Computed values

At the r2SCAN level, Cl trapped at a vacancy of Ti in Ti2AlN [P63/mmc] (Cl next to 3 Ti, one Al atom moved from its own site to a site of Ti) shows a d_min(Cl-Ti) of 2.38 angstrom and a Cl–vacancy distance (vacancy on the nearest ideal Al site) of 0.59 angstrom.